According to r²SCAN, GaMn2Ta (P4/mmm) (remark: doubtful: the run may have ended in a false, metastable or unconverged electronic or spin state) has a near-Fermi-level density of states (DOS, window half-width ≈ 0.2 eV) of 0.673 states/eV per atom, an average electron speed at the Fermi level of 2.877 10⁵ m/s, a spin polarization ratio near the Fermi energy of -17.97 % and a maximum local spin moment of 2.195 μB.

At the GGA-PBEsol level, La2Zr2O7 (lanthanum zirconate) (C2/m) (-3% biaxial strain parallel to (001)) shows an effective mass of electrons of 0.55 mₑ.

According to MACE-MPA-0+D3(BJ) (machine-learned potential), Ge4RuP4 (P1) has a shear modulus (VRH average) of 49.47 GPa, a Hill-averaged Young's modulus of 129.7 GPa, a νH of 0.311, a speed of sound (longitudinal, polycrystalline) of 5.835 km s⁻¹, a polycrystalline shear wave velocity of 3.056 km s⁻¹ and an elastic-constant Debye temperature TD of 388.6 K.

According to SevenNet-l3i5 (machine-learned potential), In3Au3Ni3Sn (P3m1) has a formation energy per atom of -0.04 eV atom⁻¹.